Formula, Space group, Case, Theory, Remark, Surface energy [J/m²]
Sm2TlH2, I4/mmm, (001) surface, DFT (r2SCAN), -, 1.29
(100)-oriented Cd3K2Cs2O5 surface, P-1, -, DFT (r2SCAN), -, 0.38
(012)-oriented CuGd3O6 surface, P-1, -, DFT (r2SCAN), -, 1.19
(11-23)-oriented BiYO3 surface, R3c, -, DFT (r2SCAN), perhaps lowered by a distortion, 0.94